{"compound": "(100) TlSe-type GaInTe₂ surface", "space_group": "I4/mcm", "system": "t_film = 12.4 Å", "method": "r²SCAN", "E_vac − E_CBM [eV]": 4.83}
{"compound": "MgTi3O6", "system": "(11-20) film, about 8 Å thick (on the ordered crystal's own axes), with N for the outermost O", "method": "HISS", "E_vac − E_CBM [eV]": 4.70}
{"compound": "(111) NpCs₂Br₆ surface", "space_group": "Fm3̄m", "system": "t_film = 12.7 Å", "method": "PBEsol+SOC", "E_vac − E_CBM [eV]": 4.52}
{"compound": "(010) SrTeO₄ surface", "space_group": "P2/c", "system": "t_film = 12.1 Å", "method": "GGA-PBEsol", "E_vac − E_CBM [eV]": 3.84}